Calculated properties

Within r2SCAN meta-GGA, Ir9Mn2Rh (space group P4/mmm, tetragonal) is found to have a maximum sphere-projected spin moment of 3.39 μ_B.